DFT results

| Crystal | Symmetry | Method | Computed band gap [eV] |
|---|---|---|---|
| Cs₂Rb₂(N₃)₃Cl | Pn3̄, cubic | HSE06 | 5.08 |
| Tl2NiMnO6 | P21/c | HSE06 | 1.69 |
| HgZn | P2₁3, cubic | r2SCAN | 0.00 |
| KZnSb | P6̄m2, hexagonal | HSE06 | 1.24 |